DFT results

HSEsol gives Ni3Rh in Pm-3m, no. 221 a density of states within about 0.2 eV of the Fermi energy of 0.462 states/eV per atom, a spin polarization near the Fermi level of -60.83 % and a maximum local spin moment of 1.108 μB.

r²SCAN gives InPt8 in I4/mmm, no. 139 a density of states within about 0.2 eV of the Fermi energy of 0.933 states/eV per atom.

HSE gives AlZr4(0 0 1) surface in I4/m, no. 87 (4.2 Å slab) a density of states within about 0.2 eV of the Fermi energy of 1.035 states/eV per atom.

HSE predicts that GaInNi4Zr2(10-10) surface in P-3m1, no. 164 (3.6 Å slab) has a density of states within about 0.2 eV of the Fermi energy of 0.712 states/eV per atom.

GGA-PBEsol predicts that a thin film exposing the (100) face of AuCuSi2Y (roughly 10 Å in thickness, outermost Au sites occupied by Ag) has a density of states within about 0.2 eV of the Fermi energy of 0.380 states/eV per atom.

GGA-PBEsol gives Cr2Mo(10-10) surface in P63/mmc, no. 194 (8.2 Å slab) a density of states within about 0.2 eV of the Fermi energy of 1.325 states/eV per atom.

LDA+SOC gives a thin film exposing the (0001) face of HfNb2Ta2 (about 10 Å thick, orientation given in the ordered crystal's axes, with vanadium in place of the outermost tantalum) a density of states within about 0.2 eV of the Fermi energy of 1.475 states/eV per atom, a maximum local spin moment of 1.128 μB and a magnitude of the largest atomic orbital magnetic moment of 0.052 μB.

GGA-PBEsol gives Ba2IrO3(0 0 1) surface in Immm, no. 71 (13.3 Å slab) a density of states within about 0.2 eV of the Fermi energy of 0.270 states/eV per atom.

N12 predicts that Al2Au2Sr(1 0 0) surface in P4/nmm, no. 129 (4.4 Å slab) (remark: doubtful) has a density of states within about 0.2 eV of the Fermi energy of 0.519 states/eV per atom.

r²SCAN gives Cu3NiPt in Imm2, no. 44 a density of states within about 0.2 eV of the Fermi energy of 0.627 states/eV per atom.

r²SCAN+SOC predicts that Ag2InMg2(1 0 0) surface in P4/mbm, no. 127 (7.5 Å slab) (remark: doubtful) has a density of states within about 0.2 eV of the Fermi energy of 0.368 states/eV per atom.

HSE gives the (100) surface of BaCu2Sb2 in P4/nmm (6.9 Å film) a density of states within about 0.2 eV of the Fermi energy of 0.355 states/eV per atom.

GGA-PBEsol predicts that AgSi2SrZn(1 0 0) surface in I-4m2, no. 119 (4.3 Å slab) (remark: doubtful) has a density of states within about 0.2 eV of the Fermi energy of 0.328 states/eV per atom.

HISS predicts that InSbSn(11-20) surface in P63mc, no. 186 (4.2 Å slab) (remark: doubtful) has a density of states within about 0.2 eV of the Fermi energy of 0.289 states/eV per atom.

HSEsol+SOC predicts that AuMgZn2 in I-4m2, no. 119 has a density of states within about 0.2 eV of the Fermi energy of 0.207 states/eV per atom and an average band velocity magnitude at E_F of 11.98 10⁵ m/s.

LDA gives a thin film exposing the (110) face of TeY5 (roughly 13 Å in thickness, outermost Y sites occupied by Lu) a density of states within about 0.2 eV of the Fermi energy of 1.414 states/eV per atom.

GGA-PBEsol predicts that Ga5SnTi4(1 1 0) surface in P4/m, no. 83 (17.9 Å slab) has a density of states within about 0.2 eV of the Fermi energy of 0.710 states/eV per atom.

GGA-PBEsol gives Cu4Pt(0 0 1) surface in I4/m, no. 87 (7.4 Å slab) a density of states within about 0.2 eV of the Fermi energy of 0.354 states/eV per atom.

r²SCAN+rVV10+SOC gives a two-dimensional structure of Se6TaZr2 in R-3, no. 148 (1L nanosheet) (remark: doubtful: the average over energy may be far from the value at the Fermi level itself, and can even change the other way) a density of states within about 0.2 eV of the Fermi energy of 0.422 states/eV per atom.

r²SCAN predicts that a thin film exposing the (111) face of SrTl3 (thickness ≈ 8 Å) (remark: doubtful: the k-mesh, or the interpolation on it, may be too coarse) has a density of states within about 0.2 eV of the Fermi energy of 0.662 states/eV per atom.

GGA-PBEsol gives Al2AuBaGe(1 0 0) surface in I4mm, no. 107 (8.9 Å slab) (remark: doubtful) a density of states within about 0.2 eV of the Fermi energy of 0.550 states/eV per atom.

BEEF-vdW gives Co4FeNi8(0 0 1) surface in C2/m, no. 12 (10.1 Å slab) a density of states within about 0.2 eV of the Fermi energy of 1.148 states/eV per atom, a spin polarization near the Fermi level of -72.16 % and a maximum local spin moment of 2.629 μB.

GAM predicts that the (10-10) surface of WCo5 in P-62m (15.1 Å film) has a density of states within about 0.2 eV of the Fermi energy of 1.188 states/eV per atom, a spin polarization near the Fermi level of -40.39 % and a maximum local spin moment of 1.677 μB.

r²SCAN predicts that Ge2HfTa2Ti(1 0 0) surface in I4mm, no. 107 (7.6 Å slab) has a density of states within about 0.2 eV of the Fermi energy of 0.989 states/eV per atom.